First-principles data

At the hybrid DFT (HSE06) level, Hg1 S1 Se1 Zn1 (010) in Pm, no. 6 (10.1-Å-thick slab) shows an electron affinity of 4.16 eV. At the DFT (r2SCAN) level, a (100) slab of magnesium sesquicarbide (Mg2C3) in Pnnm, no. 58 (7.9-Å-thick slab) shows an electron affinity of 3.72 eV. At the r2SCAN+D3(BJ)-ATM+SOC level, As2 Au1 Ba2 Cu1 (11-20) in P-6m2, no. 187 (4.4-Å-thick slab) shows an electron affinity of 2.10 eV. At the HISS+SOC level, Cd1 Pb2 Se1 Te2 (010) in Imm2, no. 44 (6.2-Å-thick slab) (remark: doubtful: this k-mesh is coarse for a metal) shows an electron affinity of 3.81 eV. At the HSEsol level, a (001) slab of nickel tungstate (NiWO4) in P2_1/c, no. 14 (7.5-Å-thick slab) (remark: doubtful: the cell's symmetry or starting geometry may have kept it from a lower structure) shows an electron affinity of 4.77 eV. At the DFT-PBEsol level, the (11-20) surface of CsHSe in R3m (14.0 Å film) shows an electron affinity of 1.81 eV. According to BLYP, Cd2 Cs2 Po2 S1 (010) in C2/m, no. 12 (9.4-Å-thick slab) has an electron affinity of 2.47 eV. According to hybrid DFT (HSE06), Ba2 Se1 Te1 (110) in P4/mmm, no. 123 (6.8-Å-thick slab) has an electron affinity of 2.07 eV. According to DFT-PBEsol, Mg2 Se1 Te1 (110) in P4/mmm, no. 123 (14.3-Å-thick slab) has an electron affinity of 4.11 eV. At the optB86b-vdW level, Pb3 S1 Se1 Te1 (100) in C2/m, no. 12 (19.5-Å-thick slab) shows an electron affinity of 4.15 eV. At the MGGAC level, the (100) surface of BeCN2 in I-4m2 (11.8 Å film) shows an electron affinity of 1.67 eV. At the SOGGA level, a (0001) slab of nickel stannate (NiSnO3) in R-3, no. 148 (9.2-Å-thick slab) shows an electron affinity of 4.84 eV. At the DFT (r2SCAN) level, Pb3 S1 Se2 (11-20) in P-3m1, no. 164 (4.3-Å-thick slab) shows an electron affinity of 3.05 eV. At the PBEsol+SOC level, the (010) surface of Fe2P2O7 in C2/m (4.0 Å film) shows an electron affinity of 4.35 eV. At the DFT (r2SCAN) level, H6 Mg2 Ru1 (111) in Fm-3m, no. 225 (7.6-Å-thick slab) shows an electron affinity of 1.97 eV. At the GAM level, the (010) surface of NaLiTe in Pnma (9.1 Å film) shows an electron affinity of 2.69 eV. According to HSE12s, a freestanding sheet of As1 Se2 in C2/m, no. 12 (layer count 5) has an electron affinity of 4.23 eV. At the DFT (r2SCAN) level, a (111) slab of cesium hexabromouranate(IV) (Cs2UBr6) in Fm-3m, no. 225 (19.1-Å-thick slab) (remark: doubtful: the run may have ended in a false, metastable or unconverged electronic or spin state) shows an electron affinity of 3.74 eV. According to DFT (r2SCAN), Cd5 S2 Se4 Zn1 (10-10) in P31m, no. 157 (6.3-Å-thick slab) has an electron affinity of 3.82 eV. At the DFT (LDA) level, Cd1 P1 Sb1 (100) in C2, no. 5 (8.8-Å-thick slab) shows an electron affinity of 4.39 eV. According to DFT (r2SCAN), the (11-20) surface of Sn2Ge3SeTe4 in R3m (4.3 Å film) has an electron affinity of 3.89 eV. At the hybrid DFT (HSE06) level, a (001) slab of silver sulfite (Ag2SO3) in P2_1/c, no. 14 (14.1-Å-thick slab) shows an electron affinity of 2.97 eV. At the hybrid DFT (HSE06) level, neutral Te on the Se site (site 2 of 5) in a sheet of Ga1 In5 Se5 Te1 (36-atom supercell) shows an electron affinity of 3.89 eV. At the DFT (r2SCAN) level, Br2 H1 K1 (11-20) in P6_3/mmc, no. 194 (5.1-Å-thick slab) shows an electron affinity of 1.59 eV. According to WC, Pb3 S2 Se1 (010) in P2_1/m, no. 11 (9.0-Å-thick slab) (remark: doubtful: the cells may differ in a second way, such as a distortion that only some of them made, so their differences needn't come from the stated change) has an electron affinity of 3.56 eV. At the PBEsol+D3(BJ) level, the (010) surface of imiterite (Ag2HgS2) in P21/c (15.7 Å film) shows an electron affinity of 4.57 eV. According to DFT-PBEsol, Bi2 Ca1 O4 (001) in C2/m, no. 12 (12.2-Å-thick slab) has an electron affinity of 3.58 eV. According to hybrid DFT (HSE06), Ag1 S6 V3 (11-20) in R-3, no. 148 (8.2-Å-thick slab) (remark: doubtful) has an electron affinity of 5.51 eV. At the HSEsol level, the (010) surface of FrZnI3 in Cmc21 (14.7 Å film) shows an electron affinity of 2.65 eV. According to DFT (r2SCAN), Cd5 S4 Se1 (11-20) in R-3m, no. 166 (3.8-Å-thick slab) has an electron affinity of 4.19 eV. At the r2SCAN+D3(BJ) level, a (100) slab of disodium cyanamide (Na2CN2) in C2/m, no. 12 (11.8-Å-thick slab) shows an electron affinity of 1.31 eV. At the DFT (r2SCAN) level, the (001) surface of SrPO3F in P21/c (10.3 Å film) shows an electron affinity of 1.41 eV.